## HfO₂-covered Si(001), O atom (bonded to 2 Hf at 1.96 to 1.99 Å with an angle of 128°; 4.0 Å from the defect's centre; 2.4 Å into the amorphous HfO2 from the interface) at an O vacancy (charge 0; 3.2 Å into the amorphous HfO2 from the interface) in a stack
HSE06 ΔSCF results
remark: atoms' shifts narrowly missed their lab check; one small model of the interface
O 1s binding energy shift relative to the average inside the defect-free amorphous HfO₂: -0.42 eV

## oxygen interstitial close to the amorphous Al₂O₃/amorphous InGaZnO₄ interface, InGaZnO₄ (amorphous), 3.0 Å in from interface 2, first coordination shell 1 In + 1 O + 1 Zn at defect charge 0 vs. 1 Al + 2 In + 1 Zn at -2
HSE06 hybrid DFT results
remark: one site in one model; its depth differs with its charge
total spin magnetic moment (q = -1): 1 μB
shortest interatomic distance from the O atom to a bonded neighbour, Al, charge state -1: 1.861 angstrom
IAO atomic charge of O for the defect in charge state -1: -0.59 e
largest atomic Hirshfeld spin population, on O, charge state -1: 0.66 μB

## bare GaN(10-10), adsorbed atomic O, coverage 1.01 per nm²
r2SCAN on r2SCAN+rVV10 geometries results
adsorbate-induced VL shift vs. the surface before adsorption: 0.36 eV

## cubic Y₂O₃ (space group Ia3̄), substitutional Si impurity at the Y site, charge 0, spin 1/2, on the Y site with 6 O at a mean 2.28 Å, about C1 symmetry, nucleus: Si with 4 O at 1.66 to 1.69 Å, part of the defect, 3.77 Å from the atom with the most spin
r2SCAN on HSE06 geometries results
remark: this charge is never the stable one; the isotropic part lacks core polarization
isotropic ²⁹Si hyperfine parameter A_iso: -25.2 MHz
²⁹Si anisotropic hyperfine parameter b (with A∥ = a + 2b): -0.79 MHz

## thermal atomic layer deposition of RhSi from cyclopentadienylbis(ethylene)rhodium(I) and then SiH₃Cl on the silicon-terminated RhSi(011) surface (MnP structure, b < a < c), doses: 10 Pa for 2 s then 100 Pa for 10 s, with 5 s purges
a mean-field microkinetic model on optB88-vdW//rev-vdW-DF2 (worse than guessing on published processes) results
remark: this model missed its lab check; the model has no sink for the precursor's carbon, so any that stays limits growth; some by-products' volatility is assumed; no growth of RhSi; that may be false, as this functional puts deposition too far uphill
net Rh growth per cycle at 100 °C: 0.00 atoms/nm²
net Si growth per cycle at 100 °C: 0.00 atoms/nm²

## AlN(101̄0) slab with each top Al terminated by a single OH and each top N by a single H, F atom (in F5W; bonded to W; one of 5 alike) of the adsorbed product of the step O-H* + WF6 → O-WF5* + HF, at a coverage of 1.08/nm²
HSE06 ΔSCF on r2SCAN+rVV10 geometries results
remark: not checked against measurements; the surface is metastable, as it has a lower form; the product may have lower forms
F 1s binding energy minus that of F bonded to W in gaseous WF₆: -2.49 eV

## the reaction HCHO* → HCO* + H* on Ir(111) precovered with 7.8 Cl per nm², 1.03 nm² cell
harmonic transition-state theory on RPBE//rev-vdW-DF2 results
remark: the layer rearranges into a higher form than its reference, and a lower one may exist; the search may have missed a lower arrangement of the layer; any barrier to entering the layer is left out
log10 of the reactive uptake coefficient at 300 °C, excluding site blocking by the layer: -13.4

## 4H-SiC (space group P63mc), B on Si's site next to Sc on Si's site, 4H polytype, charge -1, Cs symmetry, local vibrational mode: the highest of 4, in a phonon gap
HSE06 at r2SCAN's lattice results
remark: its lab check passed, but had no case like this
harmonic frequency: 728 1/cm

## amorphous In-Ga-Zn oxide (In:Ga:Zn = 2:3:1), Ga atom (bonded to 4 O; 3.96 Å from the defect) at interstitial H (charge -1; as H on metal; nearest metals Zn at 1.6 Å, Ga at 1.7 Å, Ga at 3.2 Å, Ga at 3.5 Å and Zn at 3.6 Å)
LAK on r2SCAN geometries results
remark: such values missed their lab check; a learned potential made the glass; usually not the lowest form at this charge
⁷¹Ga C_Q: -16.0 MHz

## abstraction reaction Ti(CH₃)Cl₃ + OH → Ti(CH₂)Cl₃ + H₂O in the gas phase
CCSD(T)//ωB97X-D3(BJ) results
remark: the same calculation in ωB97M-V missed its lab check on activation energies; its basis overbinds saddles with such heavy atoms, so the barrier is probably too low
enthalpy barrier at 298 K with respect to the free reactants on the doublet potential energy surface: 8.8 kJ mol⁻¹

## rutile TiO2 with 4 V for Ti and 1 Ti vacancy in 12 formula units, lowest arrangement found, stress-free, space group P1, the ideal rutile cell's axes a ≤ b
DFT-LDA results
remark: the same calculation in r2SCAN+rVV10 missed its lab check; the cell is polar, so this may be a frozen ferroelectric's response; undoped rutile TiO2 comes out much too soft
wavenumber of the soft transverse optical phonon polarised along a: 54 1/cm
b-axis soft-mode frequency: 54 1/cm
soft-mode frequency (E ∥ c): 116 1/cm
relative weight of the soft mode in the phonon part of the permittivity (E ∥ a): 0.17
soft-mode dielectric strength normalised to the sum over all polar phonons (E ∥ b): 0.27
c-axis soft-mode contribution normalized to the c-axis ionic dielectric constant: 0.16

## amorphous Ga-Zn oxide (Ga:Zn = 1:2), O atom (bonded to 1 Ga and 3 Zn; 3.98 Å from the defect) at interstitial H (charge -1; as a hydroxyl; nearest metals Zn at 2.2 Å, Zn at 2.4 Å, Zn at 2.4 Å, Zn at 2.4 Å and Zn at 2.7 Å)
r2SCAN meta-GGA results
remark: not checked against measurements; a learned potential made the glass; metals trap two of the electrons, and in HSE06 such forms are almost never as stable as charge +1; includes a lasting rearrangement of the glass; without the cell's charged background, about 0.2 eV higher per unit of positive charge; with the core hole its sign may differ
initial-state O 1s binding energy relative to the average for oxygen in the defect-free film: -0.37 eV
initial-state oxygen 1s core-electron binding energy minus that of the same atom without the defect: 0.30 eV

## amorphous InZnO_x (In/Zn = 1/2), O atom (bonded to 1 In and 3 Zn at 1.94 to 2.22 Å), quenched structure 7, no defects
HSE06 on r2SCAN geometries results
remark: such values missed their lab check; a learned potential made the glass
¹⁷O NMR quadrupolar coupling parameter C_Q: 3.97 MHz

## vacuum-separated Hf₀.₅Zr₀.₅O₂ (100) slab containing 6 cation planes and constructed from the antipolar orthorhombic structure (space group Pbca), indices defined for lattice constants 10.0, 5.2, 5.1 Å, hafnium and zirconium occupying alternate planes, double-sided adsorption with 1 NH₃ per side in a 27 Å² cell
HSE06 on r2SCAN+rVV10 geometries results
remark: not checked against measurements; the bare film is only metastable; sensitive to the arrangement of H
change in ionization potential relative to the bare film (from the bulk VBM, averaged over both surfaces): -2.09 eV

## gas-phase dissociation VH(NHMe)3⁻ → VH(NHMe)2⁻ + NHMe
ωB97M-V//ωB97X-D3(BJ) results
remark: not checked against measurements; unsure, as CCSD(T) disagrees
D(0 K): 3.30 eV

## chlorine-terminated m-HfO₂(1̄11) with a Cl surface density of 9.2 nm⁻², ligand transfer Cl* + Hhfac → hfac* + HCl, which hands hfac to a top Hf atom (originally bonded to 4 O and 3 Cl), cell area 1.31 nm²
r2SCAN+rVV10 results
remark: this method missed its lab check on barriers; a far lower form of the product probably exists; a lower path may exist; includes the strain of a crowded layer; the saddle may be that of another motion
reverse activation barrier relative to the adsorbed products: 0.71 eV